Computed values

* rhombohedral Li₆UPd₁₂ in R-3: r2SCAN bulk modulus 105 GPa
* cubic Cu₆SnWSe₈ in F-43m: r2SCAN bulk modulus 53 GPa